Simulation summary

cubic ZrAuGa [F4̄3m] (+1.5% uniaxial deformation along [001]) was studied in WC, where its theoretical smallest direct gap equals 0.505 eV.